## Lu2TaNbSe8 [P2]
PET-MAD-S 1.6 (machine-learned potential) results
remark: doubtful: the cell is unstable against strain in DFT
Voigt–Reuss–Hill shear modulus: 27.43 GPa
Young's modulus E in the Hill approximation: 72.65 GPa
ν_VRH: 0.324
longitudinal wave speed cL in a polycrystal: 3.847 km/s
transverse elastic wave velocity in the polycrystal: 1.962 km/s
elastic Debye temperature θD: 225.7 K

## Fe3CoNi2 [P4/mmm]
EAM (force field) results
Voigt–Reuss–Hill shear modulus: 48.64 GPa
Young's modulus E in the Hill approximation: 130.8 GPa
c11: 254.6 GPa
c12: 37.82 GPa
c13: 126.5 GPa
c33: 169.1 GPa

## Na2AsPS4 [P1]
PET-OMat-S (machine-learned potential) results
Voigt–Reuss–Hill shear modulus: 9.68 GPa
Young's modulus E in the Hill approximation: 24.07 GPa
maximum zone-centre vibrational frequency of the computational cell: 495.1 1/cm
ν_VRH: 0.243
longitudinal wave speed cL in a polycrystal: 3.479 km/s
transverse elastic wave velocity in the polycrystal: 2.026 km/s

## Pb4CdSnSe6 [P-3m1]
DFT (PBEsol) results
Voigt–Reuss–Hill shear modulus: 25.64 GPa
Young's modulus E in the Hill approximation: 66.85 GPa
c11: 87.62 GPa
c12: 38.66 GPa
c13: 44.48 GPa
c33: 79.84 GPa

## In2AlGaN2Sb2 [Pm]
PET-OMat-S (machine-learned potential) results
Voigt–Reuss–Hill shear modulus: 11.97 GPa
Young's modulus E in the Hill approximation: 32.50 GPa
ν_VRH: 0.358
longitudinal wave speed cL in a polycrystal: 3.147 km/s
transverse elastic wave velocity in the polycrystal: 1.481 km/s
elastic Debye temperature θD: 175.1 K

## MgLaCuP2 [P3m1]
PET-MAD-S 1.6 (machine-learned potential) results
Voigt–Reuss–Hill shear modulus: 42.74 GPa
Young's modulus E in the Hill approximation: 107.5 GPa
c11: 139.7 GPa
c12: 39.69 GPa
c13: 48.36 GPa
c33: 114.8 GPa

## In5P4Sb [I-4]
GFN1-xTB (tight binding) results
Voigt–Reuss–Hill shear modulus: 19.86 GPa
Young's modulus E in the Hill approximation: 53.94 GPa
c11: 84.44 GPa
c12: 50.55 GPa
c13: 54.17 GPa
c33: 83.08 GPa

## MoGaO4 [Cmmm]
PET-OMat-S (machine-learned potential) results
remark: doubtful: it relaxed to a cell whose proportions differ from the given one's by over 8%
Voigt–Reuss–Hill shear modulus: 96.53 GPa
Young's modulus E in the Hill approximation: 249.3 GPa
ν_VRH: 0.292
longitudinal wave speed cL in a polycrystal: 7.523 km/s
transverse elastic wave velocity in the polycrystal: 4.080 km/s
elastic Debye temperature θD: 610.2 K

## HfZrRuZn [I4/mmm]
HSE06 hybrid DFT results
Voigt–Reuss–Hill shear modulus: 81.14 GPa
Young's modulus E in the Hill approximation: 206.7 GPa
c11: 281.9 GPa
c12: 96.81 GPa
c13: 105.0 GPa
c33: 204.3 GPa

## InAlSe2 [C2/c]
PET-OMat-S (machine-learned potential) results
Voigt–Reuss–Hill shear modulus: 6.90 GPa
Young's modulus E in the Hill approximation: 17.69 GPa
ν_VRH: 0.282
longitudinal wave speed cL in a polycrystal: 2.287 km/s
transverse elastic wave velocity in the polycrystal: 1.261 km/s
elastic Debye temperature θD: 136.7 K

## MgNiAl2 [Cmcm]
PET-OMAD-S (machine-learned potential) results
Voigt–Reuss–Hill shear modulus: 40.84 GPa
Young's modulus E in the Hill approximation: 105.8 GPa
ν_VRH: 0.295
longitudinal wave speed cL in a polycrystal: 6.182 km/s
transverse elastic wave velocity in the polycrystal: 3.335 km/s
elastic Debye temperature θD: 444.7 K

## KCaBiI6 [P312]
MACE-MPA-0 (machine-learned potential) results
Voigt–Reuss–Hill shear modulus: 3.08 GPa
Young's modulus E in the Hill approximation: 8.18 GPa
c11: 17.11 GPa
c12: 9.10 GPa
c13: 4.75 GPa
c33: 7.67 GPa

## Na3WO3F3 [R3]
DFT (PBEsol) results
Voigt–Reuss–Hill shear modulus: 25.10 GPa
Young's modulus E in the Hill approximation: 63.93 GPa
c11: 88.18 GPa
c12: 35.61 GPa
c13: 28.79 GPa

## Mg6SnO8 [Fm-3m]
DFT (PBEsol) results
Voigt–Reuss–Hill shear modulus: 93.66 GPa
Young's modulus E in the Hill approximation: 226.9 GPa
c11: 225.1 GPa
c12: 84.08 GPa
c44: 113.3 GPa

## ScInS2 [P63/mmc]
DFT (PBEsol) results
Voigt–Reuss–Hill shear modulus: 33.22 GPa
Young's modulus E in the Hill approximation: 82.77 GPa
c11: 95.90 GPa
c12: 29.10 GPa
c13: 30.50 GPa

## KAgHfF6 [P312]
DFT (PBEsol) results
Voigt–Reuss–Hill shear modulus: 7.72 GPa
Young's modulus E in the Hill approximation: 20.72 GPa
c11: 42.44 GPa
c12: 29.35 GPa
c13: 15.79 GPa

## LiBaAs [P63/mmc]
PET-OMat-S (machine-learned potential) results
Voigt–Reuss–Hill shear modulus: 26.44 GPa
Young's modulus E in the Hill approximation: 63.60 GPa
c11: 74.98 GPa
c12: 16.61 GPa
c13: 21.46 GPa
c33: 54.12 GPa

## CdBe4Te5 [I-4m2]
PET-MAD-S 1.6 (machine-learned potential) results
Voigt–Reuss–Hill shear modulus: 31.71 GPa
Young's modulus E in the Hill approximation: 78.91 GPa
c11: 98.67 GPa
c12: 16.78 GPa
c13: 36.55 GPa
c33: 85.64 GPa

## IrCo2Al3 [Cmmm]
PET-OMat-S (machine-learned potential) results
Voigt–Reuss–Hill shear modulus: 100.6 GPa
Young's modulus E in the Hill approximation: 256.4 GPa
ν_VRH: 0.274
longitudinal wave speed cL in a polycrystal: 6.086 km/s
transverse elastic wave velocity in the polycrystal: 3.395 km/s
elastic Debye temperature θD: 486.2 K

## MgHg4Se3Te2 [R3m]
PET-MAD-S 1.6 (machine-learned potential) results
Voigt–Reuss–Hill shear modulus: 13.17 GPa
Young's modulus E in the Hill approximation: 35.81 GPa
c11: 65.24 GPa
c12: 33.58 GPa
c13: 28.41 GPa
c33: 71.13 GPa

## LiAgZnSiSe4 [I-4]
PET-MAD-S 1.6+D3(BJ) (machine-learned potential) results
Voigt–Reuss–Hill shear modulus: 19.76 GPa
Young's modulus E in the Hill approximation: 52.40 GPa
c11: 67.76 GPa
c12: 46.10 GPa
c13: 38.03 GPa
c33: 71.43 GPa

## NbNiPd [I4mm]
PET-OMat-S (machine-learned potential) results
Voigt–Reuss–Hill shear modulus: 49.27 GPa
Young's modulus E in the Hill approximation: 135.9 GPa
ν_VRH: 0.379

## Hg2SnGeAs2P2 [C2]
PET-MAD-S 1.6 (machine-learned potential) results
Voigt–Reuss–Hill shear modulus: 28.64 GPa
Young's modulus E in the Hill approximation: 74.63 GPa
maximum zone-centre vibrational frequency of the computational cell: 332.2 1/cm
energy relative to the composition-weighted average of Hg2SnGeP4 and Hg2SnGeAs4 in their I-4 forms: 3.061 meV per atom
ν_VRH: 0.303
longitudinal wave speed cL in a polycrystal: 3.922 km/s

## Pb3GeS4 [R-3m]
DFT (PBEsol) results
Voigt–Reuss–Hill shear modulus: 36.00 GPa
Young's modulus E in the Hill approximation: 90.48 GPa
c11: 105.4 GPa
c12: 29.33 GPa
c13: 48.44 GPa
c33: 94.97 GPa

## Sr2Cd2In6O12Te [Fmm2]
DFT (PBEsol) results
Voigt–Reuss–Hill shear modulus: 8.31 GPa
Young's modulus E in the Hill approximation: 23.87 GPa
maximum zone-centre vibrational frequency of the computational cell: 638.5 1/cm
ν_VRH: 0.436
longitudinal wave speed cL in a polycrystal: 3.930 km/s
transverse elastic wave velocity in the polycrystal: 1.322 km/s

## In2Al2GaSb4As [Imm2]
SevenNet-l3i5 (machine-learned potential) results
Voigt–Reuss–Hill shear modulus: 17.09 GPa
Young's modulus E in the Hill approximation: 45.35 GPa
ν_VRH: 0.327
empirically estimated Vickers hardness: 2.581 GPa
longitudinal wave speed cL in a polycrystal: 3.692 km/s
transverse elastic wave velocity in the polycrystal: 1.874 km/s

## HgIn2Te3Se [Cm]
PET-OMAD-S (machine-learned potential) results
Voigt–Reuss–Hill shear modulus: 15.07 GPa
Young's modulus E in the Hill approximation: 38.22 GPa
maximum zone-centre vibrational frequency of the computational cell: 190.4 1/cm
energy relative to the composition-weighted average of HgIn2Se4 and HgIn2Te4 in their P-42m forms: 4.072 meV per atom
ν_VRH: 0.268
longitudinal wave speed cL in a polycrystal: 2.732 km/s

## BeSiSb2 [I-42d]
PET-OMAD-S (machine-learned potential) results
Voigt–Reuss–Hill shear modulus: 36.52 GPa
Young's modulus E in the Hill approximation: 90.78 GPa
c11: 92.67 GPa
c12: 41.71 GPa
c13: 41.95 GPa
c33: 92.61 GPa

## La4Al3GaO12 [P-1]
SevenNet-0 (machine-learned potential) results
remark: doubtful: the cell is unstable against strain in DFT
Voigt–Reuss–Hill shear modulus: 84.21 GPa
Young's modulus E in the Hill approximation: 215.7 GPa
ν_VRH: 0.281
longitudinal wave speed cL in a polycrystal: 6.499 km/s
transverse elastic wave velocity in the polycrystal: 3.588 km/s
elastic Debye temperature θD: 528.9 K

## TaPtAl [I4mm]
PET-OMat-S (machine-learned potential) results
Voigt–Reuss–Hill shear modulus: 80.16 GPa
Young's modulus E in the Hill approximation: 211.0 GPa
c11: 289.8 GPa
c12: 119.0 GPa
c13: 162.3 GPa
c33: 256.4 GPa

## Ba2ZrPtO6 [Fm-3m]
DFT (PBEsol) results
Voigt–Reuss–Hill shear modulus: 93.51 GPa
Young's modulus E in the Hill approximation: 238.5 GPa
c11: 350.5 GPa
c12: 89.87 GPa
c44: 74.70 GPa

## Y2Mn3NiGe4 [C222]
PET-OMat-S (machine-learned potential) results
Voigt–Reuss–Hill shear modulus: 52.72 GPa
Young's modulus E in the Hill approximation: 134.3 GPa
maximum zone-centre vibrational frequency of the computational cell: 286.3 1/cm
energy relative to the composition-weighted average of YMn2Ge2 and YNi2Ge2 in their I4/mmm forms: 22.90 meV per atom
ν_VRH: 0.273
longitudinal wave speed cL in a polycrystal: 4.966 km/s